- GdSb3Sr3 in Cc: r²SCAN+rVV10 centroid of the occupied Sb 5p PDOS (E_VBM = 0) -1.66 eV
- CaCuLaS2Se in Cmcm: DFT (r2SCAN) centroid of the occupied Se 4p PDOS (E_VBM = 0) -2.61 eV, S 3p orbital occupancy per atom 5.0, centroid of the occupied S 3p PDOS (E_VBM = 0) -2.56 eV
- Cl5CsTl4 in Immm: r²SCAN+rVV10 centroid of the occupied Cl 3p PDOS (E_VBM = 0) -1.98 eV
- Cm4Po3S4 in C2/m: r²SCAN+rVV10 centroid of the occupied S 3p PDOS (E_VBM = 0) -2.64 eV
- Cl6In2K3Tl in C2/m: r²SCAN+rVV10 centroid of the occupied In 5s PDOS (E_VBM = 0) -1.87 eV, In 5p orbital occupancy per atom 0.8, Cl 3p orbital occupancy per atom 5.6, centroid of the occupied Cl 3p PDOS (E_VBM = 0) -2.22 eV
- AgLi3Np2S6 in C2/m: DFT (r2SCAN) centroid of the occupied S 3p PDOS (E_VBM = 0) -2.86 eV
- Br6CeKLi in P-31c: r²SCAN+rVV10 centroid of the occupied Br 4p PDOS (E_VBM = 0) -0.93 eV
- K2Hg3Ta2S8 in C2: r²SCAN+rVV10 centroid of the occupied S 3p PDOS (E_VBM = 0) -2.22 eV
- GaI6In3K2 in C2/m: r²SCAN+rVV10 centroid of the occupied Ga 4s PDOS (E_VBM = 0) -3.78 eV, Ga 4p orbital occupancy per atom 1.0, I 5p orbital occupancy per atom 5.4, centroid of the occupied I 5p PDOS (E_VBM = 0) -2.17 eV
- AuLiPbSe2 in P2/c: r²SCAN+rVV10 centroid of the occupied Se 4p PDOS (E_VBM = 0) -2.84 eV
- NaCuNpSe3 in Cmcm: DFT (r2SCAN) centroid of the occupied Se 4p PDOS (E_VBM = 0) -2.37 eV
- CsAg2LaBr6 in C2/m: r²SCAN+rVV10 centroid of the occupied La 4f PDOS (E_VBM = 0) -1.46 eV, Br 4p orbital occupancy per atom 5.5, centroid of the occupied Br 4p PDOS (E_VBM = 0) -2.12 eV
- Pb2PoS in R-3m: r²SCAN+rVV10 centroid of the occupied S 3p PDOS (E_VBM = 0) -2.62 eV
- NpS2Cl2 in C2/m: r²SCAN+rVV10 centroid of the occupied Cl 3p PDOS (E_VBM = 0) -3.07 eV
- Tl2USnTe4 in P2/m: r²SCAN+rVV10 centroid of the occupied Te 5p PDOS (E_VBM = 0) -2.36 eV
- KRbS4W in P21/m: r²SCAN+rVV10 centroid of the occupied S 3p PDOS (E_VBM = 0) -1.88 eV